Computed values

YRh2GeSi (space group I4mm) was studied in r²SCAN, where its interband contribution to ε_2 at 3 eV equals 11 and its interband contribution to ε_2 at 5 eV equals 7.3.